{"formula": "Na3Mg2MnSe6", "sg": "C2/m", "xc": "DFT-r2SCAN", "remark": "the magnetic order is undecided", "magnetic moment per atom [μ_B/atom]": 0.22}
{"formula": "zinc-blende manganese telluride", "xc": "r²SCAN+rVV10", "E_form [eV/atom]": -0.54, "measured": "MnTe (P63/mmc): formation enthalpy = -26.6 kcal/mol (298 K, calorimetry)"}
{"formula": "Ba3Ti2Tc2O11", "sg": "Pm", "xc": "r²SCAN+U", "magnetic moment per atom [μ_B/atom]": 0.00}
{"formula": "Li2CoGeO4", "sg": "Pmn21", "xc": "DFT-r2SCAN", "calculated E_g (direct) [eV]": 2.07}
{"formula": "Ba2RhNbSe6", "sg": "P-3m1", "xc": "r²SCAN+rVV10", "magnetic moment per atom [μ_B/atom]": 0.00}
{"formula": "tellurohauchecornite (BiNi9TeS8)", "xc": "DFT-r2SCAN", "atomic volume [Å^3/atom]": 15.1}
{"formula": "Li2B11C3", "sg": "Cm", "xc": "DFT-r2SCAN", "density [g cm⁻³]": 2.50, "atomization energy per atom [eV/atom]": 5.98, "DOS at the Fermi level [per eV per atom]": 0.096}
{"formula": "MnO2 (manganese dioxide)", "sg": "Fd-3m", "xc": "r²SCAN+U", "magnetic moment per atom [μ_B/atom]": 1.00}